DFT results

With r2SCAN meta-GGA, we obtain for ZrTiAg [#107] (ε_[100] = +2%, uniaxial) a lattice constant c of 11.62 Å, a density of 7.093 g/cm³, a mean distance to the nearest neighbour of 2.868 Å, a shortest distance from Ti to its first shell of neighbours of 2.822 Å, a longest distance from Ti to its first shell of neighbours of 3.187 Å and a mean transverse strain of -0.669 %.
Calculations on HfMo2O8 [#164] with HSE06+D3 (remark: doubtful: two programs disagree under rVV10) yield a lattice constant c of 6.110 Å.